DFT results

bare TiN(100) versus amorphous SiO2 with 4.1 OH per nm², initial uptake of tricarbonyl(trimethylenemethane)ruthenium after the inhibitor butanal (100 Pa; a layer with a one-molecule gap in each cell wherever it stays), precursor at 10 Pa by transition-state theory on optB88-vdW//r²SCAN+rVV10 (no better than guessing on published processes) (remark: r2SCAN+rVV10 missed its lab check on sticking probabilities; first steps on ideal surfaces, not a film's selectivity; one patch of a glass that a learned potential made; the limits are for a further step that takes 1 s or no time; the reference surface relaxed to a lower form; the slab has a lower form; this approach missed its lab check on selectivity; uptake on TiN(100) is rough) -> lower limit of log10 of the uptake rate on TiN(100) over that on SiO2 at 250 °C -17.5, lower limit of log10 of the uptake rate on TiN(100) over that on SiO2 at 350 °C -14.7, upper bound on log10(r_TiN(100)/r_SiO2) at 250 °C -15.2, upper bound on log10(r_TiN(100)/r_SiO2) at 350 °C -10.8